## HfRhIrAl intermetallic (space group F-43m)
DFT-r2SCAN results
Hf 5d PDOS per atom integrated over occupied states: 2.9
centre of gravity of the occupied Hf 5d states with respect to the Fermi energy: -3.96 eV
Rh 4d PDOS per atom integrated over occupied states: 8.4
centre of gravity of the occupied Rh 4d states with respect to the Fermi energy: -3.41 eV
Ir 5d PDOS per atom integrated over occupied states: 8.0
centre of gravity of the occupied Ir 5d states with respect to the Fermi energy: -3.73 eV

## La₂NiIn₁₀ intermetallic (space group I4/mmm)
DFT-r2SCAN results
La 5d PDOS per atom integrated over occupied states: 2.0
centre of gravity of the occupied La 5d states with respect to the Fermi energy: -2.35 eV
La 4f PDOS per atom integrated over occupied states: 0.2
centre of gravity of the occupied La 4f states with respect to the Fermi energy: -1.13 eV
Ni 3d PDOS per atom integrated over occupied states: 8.9
centre of gravity of the occupied Ni 3d states with respect to the Fermi energy: -1.83 eV

## Ba₂SiSe₄ (space group P2₁/c)
r2SCAN+rVV10 results
Ba 5p PDOS per atom integrated over occupied states: 6.0
Ba 5p-band center vs. VBM (occupied states): -12.38 eV
Si 3p PDOS per atom integrated over occupied states: 2.3
Se 4p PDOS per atom integrated over occupied states: 5.0
Se 4p-band center vs. VBM (occupied states): -1.72 eV

## TaFe₄Co intermetallic (space group F-43m)
DFT-r2SCAN results
Ta 5d PDOS per atom integrated over occupied states: 4.1
centre of gravity of the occupied Ta 5d states with respect to the Fermi energy: -2.82 eV
Fe 3d PDOS per atom integrated over occupied states: 6.8
centre of gravity of the occupied Fe 3d states with respect to the Fermi energy: -2.60 eV
Co 3d PDOS per atom integrated over occupied states: 7.7
centre of gravity of the occupied Co 3d states with respect to the Fermi energy: -2.60 eV

## V2MoRu (space group P4/mmm)
DFT-r2SCAN results
V 3d PDOS per atom integrated over occupied states: 3.8
centre of gravity of the occupied V 3d states with respect to the Fermi energy: -2.39 eV
Mo 4d PDOS per atom integrated over occupied states: 5.4
centre of gravity of the occupied Mo 4d states with respect to the Fermi energy: -2.62 eV
Ru 4d PDOS per atom integrated over occupied states: 7.3
centre of gravity of the occupied Ru 4d states with respect to the Fermi energy: -3.36 eV

## Y2Pd3PtGe4 (space group P-4m2)
DFT-r2SCAN results
Ge 4s PDOS per atom integrated over occupied states: 1.4
centre of gravity of the occupied Ge 4s states with respect to the Fermi energy: -9.21 eV
Ge 4p PDOS per atom integrated over occupied states: 2.9
centre of gravity of the occupied Ge 4p states with respect to the Fermi energy: -3.69 eV

## Cd(NH3)2Br2 (space group C2/m)
r2SCAN+rVV10 results
Br 4p PDOS per atom integrated over occupied states: 5.7
Br 4p-band center vs. VBM (occupied states): -0.92 eV

## barium calcium cobalt nitride BaCa₄Co₂N₄ (space group P4/ncc)
DFT-r2SCAN results
Ba 5p PDOS per atom integrated over occupied states: 6.0
Ba 5p-band center vs. VBM (occupied states): -13.17 eV
Co 3d PDOS per atom integrated over occupied states: 7.6
Co 3d-band center vs. VBM (occupied states): -1.72 eV
N 2p PDOS per atom integrated over occupied states: 4.7
N 2p-band center vs. VBM (occupied states): -2.34 eV

## barium palladium silicide BaPd₅Si₃ (space group Cmcm)
DFT-r2SCAN results
Ba 5p PDOS per atom integrated over occupied states: 6.0
centre of gravity of the occupied Ba 5p states with respect to the Fermi energy: -13.33 eV
Pd 4d PDOS per atom integrated over occupied states: 9.3
centre of gravity of the occupied Pd 4d states with respect to the Fermi energy: -3.60 eV
Si 3p PDOS per atom integrated over occupied states: 2.9
centre of gravity of the occupied Si 3p states with respect to the Fermi energy: -3.55 eV

## Mg₆InBi intermetallic (space group P4/mmm)
DFT-r2SCAN results
Bi 6p PDOS per atom integrated over occupied states: 4.6
centre of gravity of the occupied Bi 6p states with respect to the Fermi energy: -3.25 eV

## CuS₃O₉ (space group Cc)
DFT-r2SCAN results
Cu 3d PDOS per atom integrated over occupied states: 9.2
Cu 3d-band center vs. VBM (occupied states): -1.88 eV
S 3p PDOS per atom integrated over occupied states: 1.6
S 3p-band center vs. VBM (occupied states): -6.09 eV
O 2p PDOS per atom integrated over occupied states: 4.8
O 2p-band center vs. VBM (occupied states): -3.55 eV

## MgAg₂Zn₂ intermetallic (space group P4/mbm)
DFT-r2SCAN results
Ag 4d PDOS per atom integrated over occupied states: 9.9
centre of gravity of the occupied Ag 4d states with respect to the Fermi energy: -5.53 eV
Zn 3d PDOS per atom integrated over occupied states: 10
centre of gravity of the occupied Zn 3d states with respect to the Fermi energy: -7.94 eV

## Sr₂Ni₃PdSn₄ intermetallic (space group P-4m2)
DFT-r2SCAN results
Ni 3d PDOS per atom integrated over occupied states: 9.0
centre of gravity of the occupied Ni 3d states with respect to the Fermi energy: -1.63 eV
Pd 4d PDOS per atom integrated over occupied states: 9.4
centre of gravity of the occupied Pd 4d states with respect to the Fermi energy: -3.37 eV
Sn 5s PDOS per atom integrated over occupied states: 1.5
centre of gravity of the occupied Sn 5s states with respect to the Fermi energy: -7.55 eV

## Ni₂CoAl intermetallic (space group F-43m)
DFT-r2SCAN results
Ni 3d PDOS per atom integrated over occupied states: 8.8
centre of gravity of the occupied Ni 3d states with respect to the Fermi energy: -2.23 eV
Co 3d PDOS per atom integrated over occupied states: 7.8
centre of gravity of the occupied Co 3d states with respect to the Fermi energy: -2.74 eV
Al 3p PDOS per atom integrated over occupied states: 2.7
centre of gravity of the occupied Al 3p states with respect to the Fermi energy: -4.07 eV

## ordered CdTe₀.₈₇₅Se₀.₁₂₅ (space group F-43m)
r2SCAN+rVV10 results
Se 4p PDOS per atom integrated over occupied states: 5.2
Se 4p-band center vs. VBM (occupied states): -2.45 eV

## Sc6PTe3S2 (space group C2/m)
DFT-r2SCAN results
Te 5p PDOS per atom integrated over occupied states: 4.7
centre of gravity of the occupied Te 5p states with respect to the Fermi energy: -3.90 eV
S 3p PDOS per atom integrated over occupied states: 4.8
centre of gravity of the occupied S 3p states with respect to the Fermi energy: -5.57 eV